Calculated properties

low-density amorphous structure of InGaZnO4 at 4.75 grams per cubic centimetre, mean spectrum of 8 random O atoms, defect-free, quenched sample 1, 1 eV broadening, energy scale calibrated to ZnO's measured peak; LAK with a full core hole on r²SCAN geometries (remark: not checked against measurements; a learned potential made the glass); O K-edge XANES peak cross-section (only peak): 0.89 Mb
Sb substituting for Te in free-standing monolayer 2H-MoTe2; DFT-HSE06 (remark: a lower bound, as the guest's own compounds aren't counted; not checked against measurements); defect formation energy in the neutral charge state, Mo-rich limit, elemental solid Sb reference: 0.87 eV; defect formation energy in the neutral charge state, Te-rich limit, elemental solid Sb reference: 1.37 eV
gaseous GeH(SMe2), name: (dimethyl sulfide)hydridogermanium; ωB97M-V//ωB97X-D3(BJ) (remark: not checked against measurements); AIE: 6.17 eV
additional O atom in a-Ta75Si25, mean over cells, without zero-point energy; RPBE on rescaled r²SCAN geometries (remark: not checked against measurements; the glass itself settled at a site, which makes this unsure; a learned potential made the glass); energy of solution per solute atom at the most favorable site with respect to gas-phase triplet O2: -3.31 eV
amorphous oxide with a metal composition of In:Ga:Zn = 1:1:4, O atom (neighbours Ga at 1.85 Å (which has 4 O), Ga at 1.85 Å (3 O), Zn at 1.98 Å (5 O); 3.0 Å from the defect) at an O vacancy (charge +1; the missing O was bonded to 1 Ga and 2 Zn; nearest metals Ga at 1.8 Å, Zn at 2.0 Å, Zn at 2.3 Å, Zn at 3.1 Å and Zn at 3.1 Å); DFT-r2SCAN (remark: a learned potential made the glass; this form is never the stable one in HSE06); spin-up minus spin-down s-electron count in the atomic PAW sphere: 0.005 electrons; p-orbital spin population in the atom's PAW sphere: 0.044 electrons
amorphous oxide with a metal composition of In:Ga:Zn = 1:2:1, O atom (neighbours Ga at 1.84 Å (which has 4 O), Ga at 1.89 Å (3 O), Zn at 2.02 Å (4 O); 2.66 Å from the defect) at an O vacancy (charge +1; the missing O was bonded to 1 In and 2 Ga; nearest metals Ga at 1.6 Å, Ga at 2.8 Å, In at 2.8 Å, In at 2.9 Å and Zn at 3.2 Å); DFT-r2SCAN (remark: not checked against measurements; a learned potential made the glass; this form is never the stable one in HSE06); ¹⁷O a_iso: -67.5 MHz; principal ¹⁷O HFCC (smallest in magnitude): -55.2 MHz; principal ¹⁷O HFCC (middle in magnitude): -55.6 MHz; principal ¹⁷O hyperfine coupling constant of largest magnitude: -91.6 MHz
initially bare monoclinic HfO2(-111), then modified (O replaced by 2 F: 5.3 per nm²), recoil ejection of HfF from the surface, kick along the outward normal to the group HfF as a whole, which has 3 Hf-O and 4 Hf-F bonds to the surface and whose Hf lies 1.86 Å below the highest atom, 1.31 nm² cell at 0 K; r²SCAN molecular dynamics (remark: not checked against measurements; may be off, as the trajectory didn't conserve energy well; the threshold for a recoil of one of its atoms alone could be quite different); threshold recoil energy (at which the Hf leaves as HfF3O): 19.6 eV
bare (001) surface of C54-TiSi2, surface Ti atom (bonded to H and 8 Si, and to C and Ga of the adsorbate; 0.1 Å above the adsorbate-free surface's top heavy atom) beside intact adsorbed GaEt3, coverage 0.64 per nm²; r²SCAN ΔSCF on r²SCAN+rVV10 geometries (remark: its lab check passed, but had no case like this; the thin slab distorts; the surface is metastable, as it has a lower form; its calibration, in a metal, may not carry over; at best metastable, as a reacted form is lower); binding energy E_b of the titanium 2p3/2 level with respect to the Fermi energy after calibration to one experimental line: 454.08 eV